Simulation summary

* MgMo₆S₈ (space group P1, No. 1): r²SCAN calculated density 5.11 g/cm³, decomposition energy (negative if stable) 10 meV/atom, cohesive energy 4.85 eV atom⁻¹, DOS(EF) 0.54 per eV per atom
* Ta₈InTe (space group P4₂/m, No. 84): r2SCAN+rVV10 calculated density 15.37 g/cm³, decomposition energy (negative if stable) 62 meV/atom, cohesive energy 7.22 eV atom⁻¹, DOS(EF) 0.73 per eV per atom